Calculated properties

Q: What does PET-MAD-S 1.6 (machine-learned potential) give for the (001) surface of AuCuIn [I4/mmm] (6.8 Å film)?
A: The surface energy is 0.72 J/m².